Computed values

Zn vacancy near the interface of amorphous Al2O3 on ZnO(11-20), 2.3 Å deep in ZnO, measured from interface 1 by HSE (remark: one site in one model; a metastable level; this method missed its lab check) => ε(+1/0) − E_VBM, ZnO 1.66 eV, ε(0/-1) − E_VBM, ZnO 0.82 eV